fluorite-type Sn2Pt(311) surface in Fm-3m, no. 225, t_film = 9.7 Å / HSE06 hybrid DFT / density of electronic states g(E) within roughly 0.2 eV on either side of the Fermi level 0.358 states/eV per atom
VHf2S4Se2 in C2/m, no. 12 / r²SCAN+D3(BJ) / density of electronic states g(E) within roughly 0.2 eV on either side of the Fermi level 0.221 states/eV per atom / spin polarisation near the Fermi level 74.95 % / maximum spin magnetic moment on a single atom 1.179 μB